Calculated properties

CoAg2Cu3 (P-3m1) / DFT-r2SCAN / V/N: 13.5 Å3/atom
CoVSi (001) (Pnma), 13.5 Å slab / DFT-PBEsol / E_vac − E_F: 4.39 eV
Bi2In3Sr2 (110) (C2/m), 9.5 Å slab / DFT-HSE06 (remark: doubtful: it includes the strain energy of another functional's geometry) / surface energy σ: 0.34 J m⁻²
Ir3Ti5 (P63/mcm), neutral N in an interstitial position, periodic cell with 32 atoms / DFT-r2SCAN / maximum host-atom displacement: 0.068 angstrom
PdPt3V2 (100) (Cmmm), 7.7 Å slab / DFT-r2SCAN / E_vac − E_F: 5.00 eV
W8Ge2GaSi13 (I4mm), closely spaced dopants / DFT-r2SCAN / unit cell dimension a: 9.129 angstrom / lattice parameter c: 15.80 angstrom / shortest Ga–Ga distance: 2.615 angstrom
CoFe2, (001) film, thickness ≈ 12 Å, indexed as {110} in the underlying cubic cell, Ru substituted for the outermost Fe / DFT-PBEsol / total magnetic moment per atom: 1.43 μB/atom
Ti5SbP2 (I4/mcm), Cl substituting for P, 12.5% Cl / rMS-RPBEl / density of states within about 0.4 eV of the Fermi energy: 0.586 states/eV per atom
ZnAu2GeS4 (Pmn21) / DFT-PBEsol / V/N: 20.8 Å3/atom
Zn4La (Cmcm) / DFT-PBEsol / density of states within about 0.2 eV of the Fermi energy: 0.605 states/eV per atom
Ga2In5P5As2 (Cm), Sn incorporated on the Ga sublattice (next to 4 P), 1 in every 6 substituted / DFT (LDA) (remark: doubtful: it includes the strain energy of another functional's geometry) / ΔE_sub: 0.81 eV
AuKBr3 (100) (C2/m), 21.5 Å slab / vdW-DF3-opt2 / calculated lowest direct bandgap: 0.724 eV
InTe (Fm-3m), Ta substituting for In, 1 in 16 / MS1 (remark: doubtful: it includes the strain energy of another functional's geometry) / ΔE_sub: 1.03 eV
Co2CuAl3 (P4/mmm), (101) surface, 8.1 Å film / DFT-r2SCAN (remark: doubtful: the reference from which the result counts may be unsound) / surface energy σ: 2.30 J m⁻²
PtZr2Si2Ge (Pmn21) / DFT-PBEsol (remark: without LO-TO splitting) / highest phonon wavenumber at q = 0 (without LO–TO splitting): 363 1/cm
PoSe3 (Im-3m) / DFT-PBEsol / density of states within about 0.2 eV of the Fermi energy: 0.565 states/eV per atom / mean carrier speed at the Fermi energy: 12.84 10⁵ m/s
Mo6VTa (P4/mmm), neutral vanadium-on-Mo antisite (site 1 of 3), vs. pure elements, 32 atoms/cell / r2SCAN+SOC / defect formation enthalpy ΔH_f: -0.14 eV
AlZn2Ti5 (I4/mmm), vanadium incorporated on the Ti sublattice (next to 4 Al and 8 Ti), 1 in every 20 substituted / MACE-MPA-0 (machine-learned potential) / ΔE_sub: 0.46 eV
AlCuAg2Sc4 (R-3m) / DFT-PBEsol / density of states within about 0.2 eV of the Fermi energy: 0.857 states/eV per atom / Hill shear modulus: 35.75 GPa / VRH Young's modulus: 94.81 GPa / single-crystal elastic constant C11: 148.8 GPa / single-crystal elastic constant C12: 72.94 GPa / single-crystal elastic constant C13: 51.09 GPa
Ta2Si (I4/mcm), Re incorporated on the Si sublattice, 1 in every 8 substituted / DFT-PBEsol / density of states within about 0.4 eV of the Fermi energy: 0.658 states/eV per atom
Ru4CrTi3 (110) (P4/mmm), 10.7 Å slab / DFT-PBEsol (remark: doubtful) / total magnetic moment per atom: 0.10 μB/atom
ZnGeO3 ilmenite, Au incorporated on the Zn sublattice, 1 in every 8 substituted / AM05 (remark: doubtful) / calculated max. energy gap near E_F: 0.896 eV
AlAg2Te3 (010) (Cc), 19.9 Å slab / DFT-PBEsol / surface energy σ: 0.38 J m⁻²
CrNb4Si3, (101) film, about 9 Å thick, with hafnium in place of the outermost niobium / DFT-PBEsol / E_vac − E_F: 3.90 eV
Ti2Hf3Se9Te (P3m1), Ta incorporated on the Hf sublattice (site 1 of 3), 1 in every 9 substituted / r2SCAN+D3(BJ) / ΔE_sub: 2.19 eV
Mg4Ag2Au4InHg (P2/m) / DFT-HSE06 / calculated band gap E_g: 0.00 eV
ZrMg2O4 (Fd-3m), neutral Mg-on-Zr antisite, periodic cell with 28 atoms / DFT-r2SCAN / calculated max. energy gap near E_F: 4.710 eV / calculated HOMO-LUMO energy gap ΔE_HL: 0.140 eV
Rh6CaAs4 (P-6m2) / optB88-vdW / density of states within about 0.4 eV of the Fermi energy: 0.482 states/eV per atom
HfPd2Ag (P4/mmm), (110) surface, 4.8 Å film / DFT-HSE06 / density of states within about 0.2 eV of the Fermi energy: 0.343 states/eV per atom
Ni2HfAs2 (11-20) (P-3m1), 5.9 Å slab / DFT-PBEsol / E_vac − E_F: 4.62 eV
Ca2MgZn4Al3 (P-4m2), neutral Ca-on-Al antisite (5-fold site), 30-atom cell / r2SCAN+D3(BJ)-ATM / density of states within about 0.4 eV of the Fermi energy: 0.416 states/eV per atom
FeMo3Ta2 (R-3m) / DFT-PBEsol / crystallographic density D_x: 12.46 g/cc / nearest-neighbor distance averaged over all atoms: 2.694 angstrom / unit cell dimension a: 5.092 angstrom / lattice parameter c: 12.56 angstrom / Mo–neighbour distance averaged over the 6 closest atoms: 2.550 angstrom